DFT results

r2SCAN+rVV10//rev-vdW-DF2 predicts that dissociation of adsorbed BH2OC(CF3)(CHC(CF3)(O)) into adsorbed BHOC(CF3)(CHC(CF3)(O)) and an adsorbed H atom on the (100) surface of Ir (remark: the same calculation in rev-vdW-DF2 missed its lab check) has a TS energy vs. gas-phase reactant of -2.46 eV.
rev-vdW-DF2 predicts that the reaction Ru(cod)(CO)3* → Ru(cod)(CO)2* + CO* on Ru(0001) precovered with 7.5 O per nm² (1.59 nm² cell, cod: 1,5-cyclooctadiene) (remark: this method missed its lab check on clean surfaces' barriers; the barrier may be far too high, as the path may not begin at the reactant's lowest pose) has a TS energy vs. gas-phase reactant of -2.52 eV.